[DFT (PBEsol)] PtAg5 (space group No. 187) (remark: without LO-TO splitting): top optical phonon = 183 cm-1